formula & space group & theory & volume [Å³ per atom] \\
\hline
Tl₃YS₃ & P2₁/m, #11 & r2SCAN+rVV10 & 28.4 \\
chalcopyrite InGaP₂ & - & r2SCAN meta-GGA & 22.8 \\
Ca₂Pt₂Al & C2/c, #15 & r2SCAN meta-GGA & 21.3 \\
La₃Sn₄ & Cmcm, #63 & r2SCAN meta-GGA & 31.4 \\
Mo₃₂SeS₆₃ & P3m1, #156 & r2SCAN+rVV10 & 18.1 \\
Mg₁₄CdZnO₁₆ & P4/mmm, #123 & r2SCANh & 9.5 \\
MnW23N48 & C222 & r2SCAN meta-GGA & 20.5 \\
Ba8Zn15BeO24 & Fmm2 & r2SCANh & 13.1 \\